r2SCAN+rVV10 predicts that Cu6Pd3Te5 in I4/mmm has a magnetization M of 0.00 μB/atom.
anisotropic Eliashberg theory in PBEsol gives YZr₂N₃ in I4/mmm a Tc obtained by solving the anisotropic Eliashberg equations of 5.1 K.
derived from AMSET without the carriers' screening of phonons (r2SCAN's bands fitted to HSE06's, with spin-orbit coupling), and from the phonons' Boltzmann equation (r2SCAN) gives CdSb₂O₄ in P4₂/mbc (temperature: 300) a peak p-type ZT at 900 K with the lattice thermal conductivity scaled from 300 K of 0.41.
r²SCAN gives Si₂B in I4₁/amd a formation energy of 0.17 eV atom⁻¹.
HSE06 predicts that IrSbTe in P2₁3 (temperature: 300, grain: 50) has a lattice thermal conductivity (LTC) along the highest-LTC direction, HSE06-BTE, 300 K of 22.46 W m⁻¹ K⁻¹, an average lattice thermal conductivity without isotope scattering at room temperature from the Boltzmann transport equation using HSE06 of 23.46 W m⁻¹ K⁻¹, a relative contribution of four-phonon processes to the scattering of heat-carrying modes at room temperature, from the Boltzmann transport equation with HSE06 of 3.4 %, a phonon mean-free-path at a normalised accumulated thermal conductivity of 0.5 at room temperature (Peierls–Boltzmann equation, HSE06) of 91.9 nm, a phonon thermal conductivity along a at room temperature from the BTE with HSE06 force constants of 22.46 W m⁻¹ K⁻¹ and a BTE-calculated LTC along the b axis at room temperature using HSE06 of 22.46 W m⁻¹ K⁻¹.
r2SCANh predicts that Zn3HfTi2N6 in P31m has a formation energy of -1.09 eV atom⁻¹.
r2SCAN+rVV10 predicts that La₃Ac₄Po₈ in R3̄m has a ρ of 8.31 g/cc, an energy above the convex hull of competing phases of 15 meV/atom, an E_coh per atom of 4.66 eV atom⁻¹ and an electronic density of states at the Fermi level N(EF) of 0.47 per eV per atom.
r²SCAN predicts that Ta₂WOs in Fm3̄m has a formation energy of -0.35 eV atom⁻¹.
r²SCAN gives Ag₂MgGeTe₄ in I4̄ a shear modulus G of 14 GPa and a modulus of elasticity in tension of 37 GPa.
r²SCAN gives the (0001) surface of Y3O in R-3c a surface energy of 1.03 J/m².
r2SCANh predicts that PbCu₂SiSe₄ in P3₁21 has a calculated VBM–CBM gap of 1.78 eV.
r2SCAN+rVV10 predicts that MgZn₃S₄ in P4̄3m has a bulk modulus K of 75 GPa.
r2SCAN+U gives Fe5O6 in P21 a volume of 10.2 A^3/atom.
r²SCAN gives a (511) slab of CuS₂ in Pa3̄ a surface energy of 0.43 J/m².
r2SCAN+DMFT at 600 K with a fixed double counting gives BaFe₂Ge₂ in I4/mmm (double counting: fixed, bands: r2scan, kelvin: 600, wavelength: 5000) a calculated paramagnetic-state gap in the dynamical mean-field theory calculation of optical properties of 0.0 eV, a DMFT reflectance at 5000 nm of 76 %, an α(5000 nm) from DMFT of 17.4 per μm, a conductivity spectral weight from 0 to 0.5 eV in DMFT, normalised to its band-theory value of 79 %, a solar absorptance αs of a planar surface (DMFT) of 53 % and a daylight transmittance of a 10 nm film of the metal from dynamical mean-field theory of 31 %.
r2SCAN+rVV10 gives Ga₃Ir₄As₃Se₆ in R3̄ a calculated direct band gap of 0.56 eV.